α-quartz SiO2(0001) with 9.7 geminal silanols per nm², etch step (*O)Si(OH)3 + HF(g) → *OH + SiF(OH)3(g) (HF breaking the last Si-O back bond; once the site has reacted with 1 H2O), 1.44 nm² cell by HSE06-D3(BJ)//r2SCAN+rVV10 with a ωB97M-V cluster correction (remark: r2SCAN+rVV10 missed its lab check on barriers) → E_act (adsorbed reactants → TS) 1.24 eV, TS energy relative to isolated reactants 0.96 eV, reverse activation barrier with respect to the adsorbed final state 1.73 eV, overall activation energy (maximum energy rise from any state to any later state, desorption included) 1.24 eV
bixbyite In2O3(111) with a bridging hydroxyl coverage of 3.4 OH/nm², reaction O-H* + ZnMe2 → O-ZnMe* + CH4 (first ligand exchange), 1.78 nm² surface cell by ωB97M-V//r2SCAN+rVV10 (remark: r2SCAN+rVV10 missed its lab check on barriers) → E_a (relative to an intermediate) 1.08 eV, E_TS relative to separated reactants 0.01 eV, E_b,rev referenced to the adsorbed products 0.91 eV, overall activation energy, largest rise from any state to a later one, with desorption included 1.08 eV
clean Si(001)-(2×1) surface, reaction SnH4(g) → SnH3* + H* (dissociative adsorption) at neighbouring atoms of two dimers in one row (bare Ge and bare Ge), 2.36 nm² surface cell by r2SCAN+rVV10 (remark: this method missed its lab check on barriers; a barrierless path may exist; a state with two lone dangling bonds may have a lower, spin-polarized form) → barrier height referenced to the adsorbed state 0.18 eV, E_TS relative to separated reactants -0.40 eV, reverse reaction barrier 1.50 eV
bare Mo(110) surface, reaction Ru(EtCp)(dmpd) → Ru(EtCp)* + dmpd* (Ru(EtCp)(dmpd) = (2,4-dimethylpentadienyl)(ethylcyclopentadienyl)ruthenium), 1.12 nm² supercell by rev-vdW-DF2//r2SCAN+rVV10 (remark: r2SCAN+rVV10 missed its lab check on barriers; a higher saddle may lie on the way; crowded by its periodic images; the adsorbed molecule has a nearly broken bond) → surface reaction barrier starting from the adsorbed state 0.84 eV
H-terminated Ge(111), reaction Si2H6(g) + H* → SiH3* + SiH4(g) (exchange with a surface group; the molecule's Si atom gives one of its own H atoms to the leaving group, and takes the surface's) at a surface Ge atom, 1.25 nm² surface cell by ωB97M-V//r2SCAN+rVV10 with a CCSD(T) cluster correction (remark: not checked against measurements; a higher saddle may lie on the way) → barrier height referenced to the adsorbed state 1.80 eV, E_TS relative to separated reactants 1.52 eV, E_b,rev referenced to the adsorbed products 2.22 eV, overall activation energy, largest rise from any state to a later one, with desorption included 1.80 eV
clean TiC(100) surface, reaction MoO2Cl2 → MoO2Cl* + Cl*, 1.21 nm² supercell by r2SCAN+rVV10 (remark: this method missed its lab check on barriers; the saddle may be that of another motion) → surface reaction barrier starting from the adsorbed state 1.15 eV, E_TS relative to the separated reactants -2.47 eV
a-Al2O3 with an OH site density of 7.2 sites/nm², reaction acetone → acetone* (bound by its C and its O), 1.11 nm² supercell by r2SCAN+rVV10 (remark: this method missed its lab check on barriers; a lower path may exist; includes a surface proton's move; one patch of a glass that a learned potential made; the slab has a lower form) → surface reaction barrier starting from the adsorbed state 1.08 eV
β-Si3N4(0001), surface coverage 6.0 NH2 nm⁻² and 6.0 NH nm⁻², reaction N-H* + N-Si(SiCl3)Cl2* → (N)2Si(SiCl3)Cl* + HCl (later ligand exchange; following N-H* + Si2Cl6 → N-Si(SiCl3)Cl2* + HCl; the grafted Si is bonded to one NH of the surface; SiCl3 = trichlorosilyl), 1.50 nm² surface cell by r2SCAN+rVV10 (remark: this method missed its lab check on barriers; may be largely strain; the saddle may be that of another motion) → reaction barrier 1.62 eV
hydroxylated wurtzite ZnO(10-10), with 3.0 terminal OH, 3.0 bridging OH and 3.0 H2O per nm², reaction O-H* + SiMe3(NMe2) → O-SiMe3* + HNMe2 (first ligand exchange), 1.34 nm² surface cell by ωB97M-V//r2SCAN+rVV10 (remark: r2SCAN+rVV10 missed its lab check on barriers) → barrier height referenced to the adsorbed state 0.52 eV, E_TS relative to separated reactants -0.20 eV, E_b,rev referenced to the adsorbed products 0.74 eV, overall activation energy, largest rise from any state to a later one, with desorption included 0.52 eV
clean TiN(100) surface, reaction C2H5O* + H2 → EtOH + H* at a full inhibitor layer of ethanol (bound by EtOH → C2H5O* + ½ H2; 6.7 per nm²), 1.78 nm² supercell by r2SCAN+rVV10 (remark: this method missed its lab check on layers' densities and losses) → surface reaction barrier starting from the adsorbed state 0.45 eV, E_TS relative to the separated reactants 0.41 eV, reaction energy to the adsorbed products, relative to the separated reactants 0.34 eV, ΔE, separated reactants → separated products 2.07 eV, byproduct desorption energy, E_des 1.73 eV
GaN(10-10) with adsorbed NH2 (one per top Ga) and H (one per top N), reaction N-H* + Hf(NMe2)4 → N-Hf(NMe2)3* + HNMe2 (first ligand exchange), 0.99 nm² surface cell by rev-vdW-DF2//r2SCAN+rVV10 (remark: r2SCAN+rVV10 missed its lab check on barriers) → barrier height referenced to the adsorbed state 0.69 eV, E_TS relative to separated reactants -0.19 eV, E_b,rev referenced to the adsorbed products 0.51 eV, overall activation energy, largest rise from any state to a later one, with desorption included 0.69 eV
F-covered monoclinic ZrO2(-111), 18.0 F atoms/nm², ligand transfer F* + Hacac → acac* + HF, which hands acac to a top Zr atom (originally bonded to 5 F and 3 O), 1.33 nm² surface cell by rev-vdW-DF2//r2SCAN+rVV10 (remark: r2SCAN+rVV10 missed its lab check on barriers; the barrier may be largely the molecule's release from another site; the starting site has a lower form; the surface is metastable, as it has a lower form) → E(TS) − E(adsorbed state) 1.10 eV, transition state energy with respect to the separated reactants 0.02 eV
a-HfO2 with an OH site density of 6.7 sites/nm², reaction C2H5O* + H* → EtOH at a full inhibitor layer of ethanol (bound by EtOH + OH* → C2H5O* + H2O; 5.9 per nm²), 1.19 nm² supercell by rev-vdW-DF2//r2SCAN+rVV10 (remark: r2SCAN+rVV10 missed its lab check on layers' densities and losses; one patch of a glass that a learned potential made) → activation energy barrier 0.48 eV, heat of reaction at the DFT energy level (ΔE), to adsorbed products 0.15 eV, energy of reaction to the separated products 0.88 eV, byproduct desorption energy, E_des 0.73 eV
hydrogen-terminated Si(001)-2×1 surface with SB steps in the rebonded configuration, reaction SiHCl3(g) + H* → SiHCl2* + HCl(g) (exchange with a surface group; the two bonds swap partners) at a surface Si atom that is rebonded to a step, 4.73 nm² surface cell by ωB97M-V//r2SCAN+rVV10 with a CCSD(T) cluster correction (remark: not checked against measurements) → barrier height referenced to the adsorbed state 2.16 eV, E_TS relative to separated reactants 1.73 eV, E_b,rev referenced to the adsorbed products 1.51 eV, overall activation energy, largest rise from any state to a later one, with desorption included 2.16 eV
AlN(10-10) with adsorbed NH2 (one per top Al) and H (one per top N), reaction N-H* + ZnEt2 → N-ZnEt* + C2H6 (first ligand exchange), 0.93 nm² surface cell by ωB97M-V//r2SCAN+rVV10 (remark: r2SCAN+rVV10 missed its lab check on barriers) → barrier height referenced to the adsorbed state 0.71 eV, E_TS relative to separated reactants -0.06 eV, E_b,rev referenced to the adsorbed products 1.78 eV, overall activation energy, largest rise from any state to a later one, with desorption included 0.71 eV
bare W(110) surface, reaction Hf(MeCp)2Me2 → HfC13H15* + H* + H* + CH3* (in which further bonds part too; Hf(MeCp)2Me2 = dimethylbis(methylcyclopentadienyl)hafnium), 1.13 nm² supercell by r2SCAN+rVV10 (remark: this method missed its lab check on barriers; a higher saddle may lie on the way; crowded by its periodic images; other bonds change too; the adsorbed molecule has a nearly broken bond) → surface reaction barrier starting from the adsorbed state 0.19 eV
bare SnO2 rutile (110), etch step CH3Cl(g) → CH3 (on 1 O) + Cl (on 1 Sn) (CH3Cl breaking its C-Cl bond), 1.29 nm² surface cell by RPBE//r2SCAN+rVV10 (remark: not checked against measurements; sensitive to the slab's thickness) → E_act (adsorbed reactants → TS) 1.35 eV, TS energy relative to isolated reactants 1.20 eV, activation energy of the reverse reaction 2.22 eV
bare Si-Co-Si-terminated CoSi2(111) surface, reaction SiMe3(NMe2) → SiMe3* + NMe2* (SiMe3(NMe2) = (dimethylamino)trimethylsilane), 1.10 nm² supercell by RPBE//r2SCAN+rVV10 (remark: r2SCAN+rVV10 missed its lab check on barriers) → surface reaction barrier starting from the adsorbed state 1.50 eV, E_TS relative to the separated reactants 1.95 eV
hydrogenated a-SiCN containing 21 atom % H (Si46N32C26H28 supercell), reaction Si-H + H2O → Si-OH + H2 of one molecule with one Si-H bond, for the bond with the lowest-energy transition state found by r2SCAN on r2SCAN+rVV10 geometries (remark: barely checked against measurements; the glass is a bond-switching model; this glass's gap and easiest reactions may be those of defects; probably about 0.2 eV too low, to judge by coupled cluster on molecules) → E_TS − E(lowest state of the molecule beside the bond) 1.47 eV
clean NiAl(110) surface, etch step NF3(g) → F (on 1 Al) + 2 F (each on 2 Al) + N (on 2 Al and 2 Ni) (NF3 breaking its N-F bond), 0.92 nm² surface cell by r2SCAN+rVV10 (remark: not checked against measurements) → E(TS) − E(adsorbed state) 0.21 eV, transition state energy with respect to the separated reactants 0.06 eV, E_a,rev 10.37 eV, overall barrier height, max(E_j − E_i) for state j after state i 0.21 eV
clean Ge(001)-2×1, reaction C (second layer) + Ge (top layer) → C (top layer) + Ge (second layer) (direct exchange between the top two layers; the two bonded atoms swap places directly, with no adatom or vacancy to help), 2.56 nm² cell by HSE06-D3(BJ)//r2SCAN+rVV10 (remark: not checked against measurements) → reaction barrier 2.07 eV, reverse reaction barrier 2.23 eV
4H-SiC (000-1) surface with the remaining sites H-covered, reaction SiHCl(g) → SiHCl* (addition to dangling bonds; the Si atom bridges the two sites) at two neighbouring top atoms (bare C and bare C), 0.98 nm² surface cell by rev-vdW-DF2//r2SCAN+rVV10 (remark: r2SCAN+rVV10 missed its lab check on barriers; a spin crossing wasn't calculated; the saddle may be that of another motion) → barrier height referenced to the adsorbed state 0.07 eV, E_TS relative to separated reactants -2.89 eV, reverse reaction barrier 1.78 eV